DFT results

| Formula | Space group | Functional | Result |
|---|---|---|---|
| SrAg4Al4 | #87 | r²SCAN | imaginary part of the interband dielectric function at 3 eV 13; imaginary part of the interband dielectric function at 5 eV 3.6 |
| Mg5Ag | R32 | r²SCAN | imaginary part of the interband dielectric function at 3 eV 3.3; imaginary part of the interband dielectric function at 5 eV 0.72 |
| Ca3Au4Ga7 | #12 | r²SCAN | imaginary part of the interband dielectric function at 0.5 eV 87; imaginary part of the interband dielectric function at 0.75 eV 76; imaginary part of the interband dielectric function at 1 eV 60; imaginary part of the interband dielectric function at 1.25 eV 43; imaginary part of the interband dielectric function at 1.5 eV 37; imaginary part of the interband dielectric function at 2 eV 22 |
| Ba3Ge2Te6 | #139 | r2SCAN+rVV10 | imaginary part of the interband dielectric function at 0.5 eV 6.5; imaginary part of the interband dielectric function at 0.75 eV 4.3; imaginary part of the interband dielectric function at 1 eV 2.8; imaginary part of the interband dielectric function at 1.25 eV 3.0; imaginary part of the interband dielectric function at 1.5 eV 4.8; imaginary part of the interband dielectric function at 2 eV 2.6 |
| YInAl2 | #123 | r²SCAN | imaginary part of the interband dielectric function at 3 eV 15; imaginary part of the interband dielectric function at 5 eV 8.9 |
| La2Pt3Ga5 | #72 | r²SCAN | imaginary part of the interband dielectric function at 0.5 eV 80; imaginary part of the interband dielectric function at 0.75 eV 55; imaginary part of the interband dielectric function at 1 eV 35; imaginary part of the interband dielectric function at 1.25 eV 29; imaginary part of the interband dielectric function at 1.5 eV 23; imaginary part of the interband dielectric function at 2 eV 13 |
| ZrFeCoSn | #216 | r²SCAN | imaginary part of the interband dielectric function at 3 eV 18; imaginary part of the interband dielectric function at 5 eV 11 |
| BaAg2GeAs | #107 | r²SCAN | imaginary part of the interband dielectric function at 0.5 eV 8.3; imaginary part of the interband dielectric function at 0.75 eV 7.9; imaginary part of the interband dielectric function at 1 eV 7.9; imaginary part of the interband dielectric function at 1.25 eV 9.8; imaginary part of the interband dielectric function at 1.5 eV 15; imaginary part of the interband dielectric function at 2 eV 12 |